First-principles data

formula; symmetry; system; method; remark; result
Na2Li2SnO4; C2/m; +1.5% uniaxial strain along [100]; r2SCAN meta-GGA; -; "a 11.10 Å; unit-cell parameter b 3.181 Å; c-axis length 7.711 Å; density ρ 3.760 g/cm^3; mean distance to the closest neighbouring atom 2.039 Å; min. Sn–1NN distance 2.044 Å"
AgHfNbO5; No. 15; -; r²SCAN+D3(BJ); doubtful: it includes the strain energy of another functional's geometry; formation energy per atom -2.6 eV per atom
Hf3C2N; No. 164; -; r2SCAN meta-GGA; -; minimum optical phonon frequency ω_min at the Γ point (imaginary modes negative) 100.4 cm⁻¹
YAuO2; No. 166; -; DFT (PBEsol); -; "m_h* (harmonic average over directions) 0.515 m0; G_H 28.70 GPa; aggregate Young's modulus Y (VRH) 80.02 GPa; C11 177.0 GPa; C12 68.41 GPa"
SnPbTi2O6; No. 107; -; mBJ; doubtful; electron effective mass 1.30 m0
RbCd2BO3Br2; No. 155; -; HISS; -; calculated VBM–CBM gap 4.9 eV
Lu2CrO6; No. 121; +1.5% shear strain between [110] and [001]; DSH; -; calculated lowest direct bandgap 5.109 eV
BeInAlS4; I-4; -; DFT (PBEsol); doubtful; m_h* (harmonic average over directions) 0.585 m0
double perovskite Ba2ScNbO6; -; -; N12; -; formation energy per atom -3.1 eV per atom
CuGaS2; No. 194; -; DFT (PBEsol); -; minimum optical phonon frequency ω_min at the Γ point (imaginary modes negative) 22.38 cm⁻¹
ordered Hf0.5Ti0.5SeTe; No. 10; +2% uniaxial strain along [010], other dimensions held; DFT-LDA; -; calculated VBM–CBM gap 0.0 eV
KRhTe2; No. 164; -; HSE06 hybrid DFT; -; calculated VBM–CBM gap 1.0 eV
RbKCaH4; No. 107; -; RS-DDH; -; calculated VBM–CBM gap 6.0 eV
YHBrI; R3m; -; rVV10; -; minimum optical phonon frequency ω_min at the Γ point (imaginary modes negative) 83.73 cm⁻¹
ZrNbAl2Ga2; Imm2; -; PBEsol+DMFT; -; "largest persistent d-electron local moment in the paramagnet 0.057 Bohr magnetons; largest instantaneous d-electron local moment 1.738 Bohr magnetons; quasiparticle mass renormalization 1.042"
Co5Ni; No. 123; on the lattice of Rh5Ni; PBEsol+SOC; -; total magnetic moment per atom 1.6 Bohr magnetons per atom